crystal, system, functional, remark, result
Q³ α-cristobalite SiO2(101) surface (4.9 SiOH nm⁻²), "band of the O-H stretch of OH bonded to Hf (the 3rd highest in wavenumber of 3 such; one mode per cell) at the reacting site after the step O-HfCl(OH)2* + H2O → O-Hf(OH)3* + HCl (earlier: HfCl4 binds at O-H and loses Cl as HCl, then H2O replaces the grafted group's Cl with OH, releasing HCl (twice)), cell covering 1.6 square nanometres", rev-vdW-DF2, the product may have lower forms, mean length of the bonds involved in the stretch 0.973 Å
Si(110) covered with hydrogen except at the reacting site, "band of the Si-H stretch of SiH3 bonded to Ge (one mode per cell) at the reacting site after the step Si2H6(g) → SiH3* + SiH3* (at two bonded surface atoms (bare Si and bare Ge)), cell covering 1.3 square nanometres", r2SCAN+rVV10, the product may have lower forms, mean length of the bonds involved in the stretch 1.479 Å; Cartesian IFC between the bonded atoms in the bond direction 17.2 eV/Å²